Simulation summary

GGA-PBEsol gives BaAu<sub>2</sub>O<sub>4</sub> [I4<sub>1</sub>/a] a static dielectric constant of 10.8. HISS gives Rb2CuAgZn2Se4 [C2/m] a mean electron effective mass of 0.27 electron masses. GW (G0W0@HSE06) gives MgLa<sub>2</sub>GeO<sub>6</sub> [R-3] (under an applied pressure of 15 GPa) a calculated band gap of 6.70 eV. SevenNet-0 (machine-learned potential) predicts that LaGd<sub>3</sub>Y<sub>4</sub>Bi<sub>4</sub> [C2/m] has a transverse speed of sound in a polycrystal of 1.490 km/s and an elastic Debye temperature of 159.6 K.